Computed values

formula	space group	system	method	remark	result
polar orthorhombic (Pca21) ZrO2 with Ga on 12.5% of the cation sites and F on 6.25% of the anion sites	-	stress-free, one quasi-random Zr28Ga4O60F4 cell, single domain, axis 1 the long one and 3 along the polarization as counted from fluorite	HSE06 hybrid DFT	not checked against measurements; functionals disagree widely	e33 piezoelectric coefficient -0.89 C m⁻²
gas-phase reaction GeMe3(Me-amd) → GeMe3 + Me-amd	-	Me-amd: N,N'-dimethylacetamidinato	a collision-limit estimate on PBE0-D3(BJ)	not checked against measurements	log10(k∞,max/s⁻¹) at 200 °C -14.7; log10(k∞,max/s⁻¹) at 300 °C -8.6; log10(k∞,max/s⁻¹) at 400 °C -4.3
amorphous In-Ga-Zn-O (In:Ga:Zn = 4:2:3)	-	O atom (bonded to 1 In, 2 Ga and 1 Zn; 3.42 Å from the defect) at an O vacancy (charge 0; the missing O was bonded to 2 In and 1 Ga; nearest metals Ga at 1.6 Å, In at 1.8 Å, In at 1.9 Å, In at 3.1 Å and Ga at 3.3 Å)	r2SCAN meta-GGA	not checked against measurements; a learned potential made the glass; with the core hole its sign may differ	O 1s binding energy shift in the initial-state approximation, relative to the O mean in the pristine film 0.13 eV; initial-state ΔBE(O 1s) vs. the same atom without the defect -0.02 eV
4H-SiC	P6_3mc	Ga-for-Si substitution, 4H polytype, charge 0, spin 1/2, on the hexagonal site of Si, about C1 symmetry, nucleus: C with 3 Si at 1.85 to 1.87 Å and 1 Ga at 2.01 Å, 3.26 Å from the atom with the most spin	PBEsol on HSE06 geometries	-	¹³C isotropic hyperfine parameter a_iso 4.77 MHz; anisotropic ¹³C HFC A_aniso (A∥ = A_iso + 2A_aniso) 7.90 MHz; atomic spin population (Voronoi partitioning) 0.077 electrons
α-Al2O3	-	interstitial H paired with a C-for-O substitution, charge 0, spin 1/2, about C1 symmetry, nucleus: O with 4 Al at 1.84 to 2.04 Å, 2.59 Å from the atom with the most spin	DD-PBE0 on HSE06 geometries	-	isotropic ¹⁷O HFCC -24.9 MHz; electron–nuclear dipolar coupling constant T for ¹⁷O (A∥ = A_iso + 2T) -6.79 MHz; ¹⁷O C_Q 2.14 MHz; atomic spin population (Voronoi partitioning) 0.040 electrons
aqueous cleavage of the Ga-O bond of Ga(OH)2(H2O)-OIn(OH)2(H2O) (a cluster model of an oxide of In, Ga, Zn or Sn, such as IGZO or ITO) by F⁻	-	3 further explicit waters, etchant at 1 mol/L, a path on which the metal first binds the new group	r2SCAN-D4/SMD//B3LYP-D4	this method missed its lab check; the change with temperature is unreliable; the metal has fewer neighbors than in many solids, so may react far more easily than its film; the metal may hold too few waters; ωB97M-V's barriers on metals are below measured ones; forms with a further bridge, which can be much lower, were left out	log₁₀(k_TST/s⁻¹) per bond (80 °C, [etchant] = 1 M) 9.0
TaN	P-6m2	B trapped at a vacancy of N, B next to 6 Ta	r2SCAN meta-GGA	-	d_min(B-Ta) 2.24 Å; distance from B to the nearest ideal N lattice site (vacant) 0.00 Å
interstitial B at the Σ9 (221)[1-10] symmetric tilt grain boundary in fluorite CoSi2	-	one solute atom per 1.27 nm²	r2SCAN meta-GGA	not checked against measurements	E_seg at the most stable site, relative to a bulk CoSi2 interstitial site (negative = bound) -1.44 eV